SiH3(NiPr2) on hydroxylated monoclinic HfO2(001) with 7.6 bridging OH per nm², coverage 0.95 per nm², intact / r2SCAN+rVV10 / adsorbate net charge from Bader analysis 0.21 e / adsorbate-induced shift of the vacuum level -0.21 eV
SiH3 on F-precovered Rh(111) (11.9 F/nm²), 1.01 nm² cell / rev-vdW-DF2 (remark: an adsorbed state may be short-lived) / q_ads (Bader) 0.60 e / work function shift upon adsorption -0.56 eV / harmonic ν_max of the adsorbate 2202 cm^-1
chd adsorbed on Ir(111) precovered with 1.9 (EtCp) per nm², 1.61 nm² cell, chd: 1,3-cyclohexadiene / rev-vdW-DF2 / q_ads (Bader) -0.26 e / work function shift upon adsorption -0.12 eV / harmonic ν_max of the adsorbate 3027 cm^-1
SiH3 on Br-precovered Mo(321) (7.2 Br/nm²), 1.11 nm² cell / rev-vdW-DF2 (remark: an adsorbed state may be short-lived) / q_ads (Bader) -0.46 e / work function shift upon adsorption 0.06 eV / harmonic ν_max of the adsorbate 2097 cm^-1
WOF4_ad on the Si termination of tetragonal WSi2(112) already bearing O adatoms at an areal density of 12.9 nm⁻², 1.24 nm² cell / rev-vdW-DF2 (remark: the surface itself rearranges; it may split as it lands; may include a further rebuilding of the surface) / q_ads (Bader) -0.39 e / work function shift upon adsorption -0.18 eV / harmonic ν_max of the adsorbate 1035 cm^-1
O(ads) on Ru(10-15) predosed with O to 11.8 atoms per nm², 1.35 nm² cell / rev-vdW-DF2 (remark: the layer rearranges into a higher form than its reference, and a lower one may exist; the search may have missed a lower arrangement of the layer) / q_ads (Bader) -0.73 e / work function shift upon adsorption 0.18 eV / harmonic ν_max of the adsorbate 573 cm^-1